HSE06 on r2SCAN geometries gives an O atom (of a hydroxyl; neighbours Zn at 1.93 Å (which has 5 O), In at 2.10 Å (6 O); H at 0.973 Å; 0.97 Å from the defect) at interstitial H (charge +1; as a hydroxyl; nearest metals Zn at 2.6 Å, Ga at 2.8 Å, In at 2.8 Å, In at 2.8 Å and Ga at 2.9 Å) in amorphous indium gallium zinc oxide with an atomic ratio of In:Ga:Zn = 2:1:3 (remark: such values missed their lab check; a learned potential made the glass; includes a lasting rearrangement of the glass; the sign means little, as η is near 1) a ¹⁷O NMR quadrupolar coupling parameter C_Q of 6.58 MHz and a quadrupolar asymmetry of 0.88.
harmonic transition-state theory on optB88-vdW//rev-vdW-DF2 gives the reaction Al(C2H5)(Cp)* → Al(C2H5)* + (Cp)* on Al/Rh-terminated RhAl(110) (remark: the same calculation in rev-vdW-DF2 missed its lab check on barriers; an adsorbate's ring lies on the surface, and has nearly left its metal) a 200 °C forward rate constant, log10(k/s⁻¹) of 11.1, a 300 °C forward rate constant, log10(k/s⁻¹) of 11.5 and a 400 °C forward rate constant, log10(k/s⁻¹) of 11.8.
harmonic transition-state theory on rev-vdW-DF2 gives SiF$_3$N(CH$_3$)$_2$* → N(CH$_3$)$_2$* + SiF$_3$* over the Si-terminated (011) facet of IrSi (b < a < c) (remark: this method missed its lab check on barriers) a log10 of the probability of reaction per surface impingement from the gas at 300 °C of -0.2.
PBEsol on HSE06 geometries predicts that P on Si's site next to Y on Hf's site in HfSiO4 (I41/amd) (charge -1, spin 1/2, about C1 symmetry, nucleus: O with 1 P at 1.68 Å and 2 Hf at 2.11 to 2.18 Å, 1.68 Å from the atom with the most spin) (remark: this charge is never the stable one) has a ¹⁷O isotropic hyperfine coupling constant of -126 MHz, an anisotropic ¹⁷O hyperfine coupling constant b (A∥ = a + 2b) of -23.5 MHz, a ¹⁷O C$_Q$ of -3.99 MHz and a Voronoi atomic spin population ρ of 0.157 electrons.
DFT (PBEsol) predicts that the band of the Si-O stretch of OH bonded to Si (the lower in wavenumber of 2 such; one mode per cell) at the reacting site after the step O-H* + Hf(MeCp)2Me(OMe) → O-Hf(MeCp)2(OMe)* + CH4 on α-cristobalite SiO2(101) with 4.9 single silanols per nm² (1.6 nm² cell) (remark: not checked against measurements; another conformer than in r2SCAN+rVV10; the product may have lower forms; rough, from few k-points) has an infrared band strength per cell, summed over the two in-plane axes of 16 km/mol.
r2SCAN meta-GGA gives a Ga atom (bonded to 5 O at 1.86 to 2.21 Å) in amorphous In-Ga oxide (In:Ga = 1:5) (defect-free, quenched sample 8) (remark: such values missed their lab check; a learned potential made the glass) a ⁷¹Ga NMR quadrupolar coupling parameter C_Q of -24.4 MHz and a quadrupolar asymmetry of 0.88.
HSE06 hybrid DFT predicts that a Ge dangling bond (backed by two Si and one Ge) with added OH near the interface of SiO2 on relaxed Si0.25Ge0.75(001) (0.9 Å into the Si0.25Ge0.75 from interface 1) (remark: one site in one model; the passivant also bonds to other atoms; its rebonding leaves an atom further out short of a bond; this method missed its lab check) has an isotropic HFCC (73Ge) of the atom with the largest spin population, charge state +1 of -94.7 MHz.
r2SCAN+rVV10 gives the etch step *TaF3 + *F → TaF4(g) (the Ta is an adatom, and takes F from the terrace) on Ta(110) with 3.3 F/nm² on the terrace (1.23 nm² cell) (remark: not checked against measurements; the open-shell product is less sure) a reaction energy of the product desorption step of 3.70 eV and an E$_{des}$ of the product from its lowest-energy adsorbed state found of 3.98 eV.
r2SCAN meta-GGA gives a Ge vacancy near the interface of SiO2 on Ge(001) (0.8 Å into the Ge from interface 1, at a site bonded to 2 Ge + 2 O) (remark: one site in one model; one charge is only metastable; the defect moves or rebonds away from this site; includes a wider rearrangement of the stack; the carrier is trapped on other atoms nearby; not converged with the cell's size; the same calculation in HSE06 missed its lab check) a (-1/-3) charge transition level above the Ge VBM of 0.31 eV.
PBEsol on HSE06 geometries predicts that Zn on the Ge site in rutile GeO$_2$ (charge 0, spin 1, about Cs symmetry, nucleus: Zn with 6 O at 1.94 to 2.09 Å, part of the defect, 2.09 Å from the atom with the most spin) (remark: another electronic state than HSE06's) has an eQV_zz/h (⁶⁷Zn) of 10.4 MHz and a Voronoi atomic spin population ρ of 0.156 electrons.
r2SCAN meta-GGA gives CdSe (P6$_3$mc, No. 186) (wurtzite structure, in tension along [2-1-10], other stresses relaxed) a transverse strain perpendicular to the loading direction and to [0001] at 1% tensile strain of -0.5 %, a transverse strain perpendicular to the loading direction and to [0001] at 2.5% tensile strain of -1.2 %, a transverse strain perpendicular to the loading direction and to [0001] at 5% tensile strain of -2.6 %, a transverse strain perpendicular to the loading direction and to [0001] at 7.5% tensile strain of -4.1 %, a transverse strain perpendicular to the loading direction and to [0001] at 10% tensile strain of -5.6 % and a transverse strain perpendicular to the loading direction and to [0001] at 12.5% tensile strain of -7.2 %.
DFT (PBEsol) gives the band of the antisymmetric deformation of CH3 bonded to In (2 modes per cell) at the reacting site after the step InMe3 → InMe2* + Me* on bare Mo(110) (1.1 nm² cell) (remark: not checked against measurements; the product may have lower forms) a per-cell infrared absorption intensity for light polarized normal to the surface of 0.1 km/mol.
rev-vdW-DF2//r2SCAN+rVV10 gives the reaction I(g) → I(surface) on initially bare ZrN(100), after adsorbing 2.4 I per nm² (0.84 nm² cell) (remark: not checked against measurements) a mean differential reaction energy over the range from zero to this coverage of -3.47 eV.
rev-vdW-DF2//r2SCAN+rVV10 gives the removal of one surface atom as Nb(g) on F-covered Nb(110) at a coverage of 9.8 F atoms/nm², starting from the clean surface (0.92 nm² cell) (remark: not checked against measurements; an upper bound) a lowest-energy removal cost among the sites examined, any ligands taken off the surface of 8.80 eV.
harmonic transition-state theory on RPBE//rev-vdW-DF2 predicts that the reaction Ru(EtCp)(dmpd)* → Ru(EtCp)* + dmpd* on Ru(10-15) precovered with 5.9 NH per nm² (1.69 nm² cell, dmpd: 2,4-dimethylpentadienyl) (remark: the layer rearranges into a higher form than its reference, and a lower one may exist; the search may have missed a lower arrangement of the layer; may be too fast, as any rise to the separated fragments isn't counted; the reactant is unbound in this method, so this means little) has a 200 °C forward rate constant, log10(k/s⁻¹) of 5.8, a 300 °C forward rate constant, log10(k/s⁻¹) of 7.0 and a 400 °C forward rate constant, log10(k/s⁻¹) of 7.9.
harmonic transition-state theory on optB88-vdW//rev-vdW-DF2 predicts that Zn(C$_2$H$_5$)$_2$* dissociation into Zn(C$_2$H$_5$)* and C$_2$H$_5$* on W(110) (remark: the same calculation in rev-vdW-DF2 missed its lab check on barriers; it probably has a faster way to split) has a 200 °C forward rate constant, log10(k/s⁻¹) of 12.6, a 300 °C forward rate constant, log10(k/s⁻¹) of 12.6, a 400 °C forward rate constant, log10(k/s⁻¹) of 12.6, a log₁₀(k_−1/s⁻¹), reverse step, per site with θ = 1 for each reacting adsorbate, T = 300 °C of 6.0 and a log10 of the probability of reaction per surface impingement from the gas at 300 °C of 0.0.
ωB97M-V/SMD//B3LYP-D4 predicts that the intermediate in the aqueous cleavage of the Si-Si bond of SiF3-Si(OH)3 (a cluster model of silicon) by OH⁻ (3 further explicit waters, etchant at 1 mol/L, associative path; at this point: adduct) has a Wiberg index of the scissile Si–Si bond to the leaving group of 0.80, an intrinsic atomic orbital (IAO) charge on the Si center of 1.54 e, a partial charge on the leaving silicon from intrinsic atomic orbital analysis of 1.44 e and a WBI of the newly formed Si–O bond of 0.67.
PBEsol on rescaled r2SCAN geometries gives a single Cl atom inserted into amorphous TiSi (mean over cells, without zero-point energy) (remark: not checked against measurements; one hop may have a higher saddle; a saddle's energy may be too low, if the glass itself settled; an unconverged hop may be higher; for H in metallic glasses such barriers are mostly above the measured ones; a learned potential made the glass) an activation energy for permeation per atom relative to Cl$_2$ gas of 2.14 eV.
TASK gives a near-interface H_i at the GaAs(110)/HfO$_2$ interface (1.9 Å into the GaAs from interface 2, the lower (110) face of GaAs against HfO2, bonded to 1 As + 1 Ga at charge +1, bonded to 1 Ga at charge -1) (remark: one site in one model; one charge is only metastable; includes a wider rearrangement of the stack; not converged with the cell's size; the same calculation in HSE06 missed its lab check) a trap energy E$_T$ − E$_V$ for the 0/-1 transition, with respect to the GaAs valence band of -0.17 eV.
RPBE//rev-vdW-DF2 predicts that the reaction Al(dmap)Cl2* → Al(dmap)Cl* + Cl* on Al/Cu-terminated θ-CuAl2(101) (dmap: 1-dimethylamino-2-propoxide) has an activation energy from the adsorbed reactant of 0.32 eV and an E$_{TS}$ − E(gas-phase reactant) of 0.03 eV.
r2SCAN+rVV10 predicts that a surface Co atom (bonded to 9 Co, and to C of the adsorbate; 0.1 Å above the adsorbate-free surface's top heavy atom; one of 5 alike) beside the adsorbed product of the step ZnEt* → Zn* + Et* (earlier: ZnEt2 dissociates at its bond to Et) on clean (0001) surface of cobalt (coverage 1.19 per nm²) (remark: the product may have lower forms) has a min. Co-Co bond distance of 2.43 Å, an upper end of the Co–Co bond-length range of 2.51 Å and a Co–C bond length to the adsorbate of 2.20 Å.
r2SCAN meta-GGA gives a Zn atom (bonded to 4 O; 4.00 Å from the defect) at an O vacancy holding one H (charge -1; as H on metal; the missing O was bonded to 2 Ga and 1 Zn; nearest metals Ga at 1.6 Å, Ga at 1.6 Å, Zn at 2.3 Å, Ga at 2.9 Å and Ga at 3.1 Å) in amorphous Ga-Zn oxide (Ga:Zn = 5:1) (remark: not checked against measurements; a learned potential made the glass; metals trap two of the electrons; without the cell's charged background, about 0.2 eV higher per unit of positive charge; with the core hole its sign may differ) an initial-state ΔBE(Zn 1s) vs. the Zn mean in the defect-free film of 0.33 eV and a Zn 1s BE shift (initial state only, same atom, defective minus pristine) of -0.05 eV.
r2SCAN meta-GGA predicts that oxygen interstitial (O_i) in a-In-Ga-Zn-O with In:Ga:Zn = 1:1:2 (at a site where it rests at charge 0 as a peroxide ion, with O bonded to Ga at 1.93 Å, Zn at 2.04 Å, and O bonded to Ga at 1.89 Å, Zn at 1.97 Å, Fermi level at the conduction band minimum, against ½O2) (remark: a learned potential made the glass; not checked against measurements, and a related check on crystals missed; one site in one model) has a formation energy of the defect in the -2 charge state of -1.50 eV.
DD-PBE0 on HSE06 geometries gives the Ta-Sc pair (Ta$_{\mathrm{Hf}}$–Sc$_{\mathrm{Hf}}$) in ZrHfO$_4$ (Pc, No. 7) (polar orthorhombic phase, Hf and Zr in alternate (001) planes, charge -1, spin 1/2, about C1 symmetry, nucleus: Zr with 7 O at 2.04 to 2.26 Å, 3.44 Å from the atom with the most spin) (remark: not checked against measurements; the sign means little, as η is near 1) a C$_Q$(⁹¹Zr) of -17.8 MHz.